According to r2SCAN+D3(BJ), Cd3HgSeTe3 (R3m, no. 160) has an electron effective mass m* of 0.06 m₀.
According to DFT-r2SCAN, Ta2ZnC (R3m, no. 160) has a theoretical energy band gap of 0.00 eV.
According to HISS, Y3AgZn2 (P4/mmm, no. 123) has a minimum optical phonon frequency ω_min at the Γ point (imaginary modes negative) of 77.23 cm-1.
According to DFT-r2SCAN, Nb4C2PS (P-6m2, no. 187) (remark: doubtful: two programs disagree under PBEsol) has a heat of formation of -0.95 eV/atom.
At the DFT-r2SCAN level, Sn3C (Imm2, no. 44) shows a mass per unit volume of 5.845 g/cm^3, an average nearest-neighbour interatomic distance of 2.334 angstrom, an a-axis length of 3.511 angstrom, a b-axis length of 14.84 angstrom, a cell parameter along the c axis of 8.031 angstrom and an average of the 4 shortest interatomic distances from the Sn site of 2.888 angstrom.
At the SOGGA level, Mg2CaBN3 (P63/mmc) (-1.5% biaxial strain in the (0001) plane) shows a DOS near EF (about ±0.4 eV) of 0.200 states/eV per atom, a strain energy per atom of 4.118 meV per atom and an average in-plane stress (tensile positive) of -3.062 GPa.
At the DFT-r2SCAN level, Cd3SnSe4 (I-42m, no. 121) shows an a-axis length of 6.299 angstrom, a cell parameter along the c axis of 12.51 angstrom, a mass per unit volume of 5.163 g/cm^3 and an average nearest-neighbour interatomic distance of 2.693 angstrom.
At the DFT-r2SCAN level, YAuTe2 (R-3m, no. 166) shows a volume per atom of 37.3 Å3/atom.